crystal  space group  case  theory  remark  ionisation energy [eV]
MgV2Cl6  C2/m, monoclinic  sheet, 2 layers  SCAN+rVV10  not the ground state  5.4
(100) ScAlO3 perovskite surface  -  7.8 Å film  PBEsol  -  6.5
BaZrN2  -  (100) film, about 10 Å thick  vdW-DF3-opt1  -  2.9
Sr2BeP2  Cmc21  (100) surface, 3.9 Å film  HSE06  -  4.6
(10-11) CaHfO3 surface  R-3, rhombohedral  9.1 Å film  r2SCAN  -  5.4
(0001) Sr3Bi2 surface  R-3c, rhombohedral  10.8 Å film  r2SCAN  -  2.2
W2Mo3S2Se8  -  sheet  HISS  -  5.9
LiAs  P21/c  (001) surface, 9.4 Å film  WC  -  3.8